Computed values

RbNaS [P4/nmm], +0.5% uniaxial strain along [001] / PBEsol / strain energy: 0.026 meV atom⁻¹ / tension-positive uniaxial stress: 0.122 GPa